When La14ScSn [P4/mmm, #123] is calculated with r²SCAN, the mean net atomic charge of La from Bader analysis is 0.12 e, the mean net atomic charge of Sc from Bader analysis is 0.18 e and the mean net atomic charge of Sn from Bader analysis is -1.81 e.

When Fr4KLiGa2F12 [R-3m, #166] is calculated with r²SCAN, the mean net atomic charge of Fr from Bader analysis is 0.94 e, the mean net atomic charge of K from Bader analysis is 0.90 e, the mean net atomic charge of Li from Bader analysis is 0.91 e, the mean net atomic charge of Ga from Bader analysis is 2.17 e and the mean net atomic charge of F from Bader analysis is -0.83 e.